Calculated properties

* shorted MIM capacitor with a wurtzite AlN(0001) dielectric and W(110) electrodes, 8 cation planes thick, bcc W strained to fit the film, abrupt single-domain model, polarized from bottom to top, with one N vacancy in the layer of cation plane 3 from the bottom, one per 42 Å², neutral cell: RPBE on r2SCAN+rVV10 geometries (remark: not checked against measurements) uncorrected vacancy formation energy referenced to N₂ at 0 K 4.74 eV
* phosphorus impurity at a Σ13 (320)/[001] symmetric tilt grain boundary in face-centered cubic copper, on Cu sites, solute coverage 1.45 atoms/nm²: r2SCAN + Landauer transport (remark: this method missed its lab check on pure metals' clean boundaries; may not be converged) excess specific resistance relative to the clean boundary 0.164 fΩ m², RA 0.282 fΩ m², average electron reflection coefficient 24.7 %, area-normalized Landauer conductance 0.8770 ×10¹⁵ S/m²
* bare wurtzite ZnO(10-10), surface O atom (bonded to H and 3 Zn; level with the adsorbate-free surface's top heavy atom) beside reacted hexafluoroacetylacetone (enol) (split into C5HF6O2 (on Zn) and H (on O)), coverage 0.75 per nm²: r2SCAN+rVV10 (remark: other products may be lower) interatomic distance between bonded O and H atoms 0.97 Å, O-Zn bond length (min) 2.04 Å, longest O-Zn bond distance 2.06 Å
* 3C-SiC in F4̄3m, nitrogen interstitial, 3C polytype, charge 0, C2v symmetry, local vibrational mode: the 2nd highest of 4, mostly of atoms other than the defect's N: DFT (r2SCAN) harmonic wavenumber shift on replacing ¹²C with ¹³C at a neighboring site 1.39 Å from the defect N atom -31.6 cm⁻¹